DFT results

Within MACE-MPA-0 (machine-learned potential), InSi2 (R-3m) is found to have a cell volume per atom of 22.1 A^3/atom.

CaCdZn2S4 (Amm2) was studied in MACE-MPA-0+D3(BJ) (machine-learned potential), where its cell volume per atom equals 23.3 A^3/atom.